DFT results

compound & symmetry & theory & average screening contribution to the Sc 2p3/2 shift [eV] \\
\hline
ZnSc9N10 & P4/m, no. 83 & r2SCAN & 1.51 \\